First-principles data

HfSnGeSi3N8 (Pm) by PBEsol (remark: doubtful) → formation energy -0.7 eV per atom
zirconium disulfide (P6_3/mmc), isolated sheet, 2 layers thick by PBE+D3(BJ) → cleavage energy 0.4 J/m²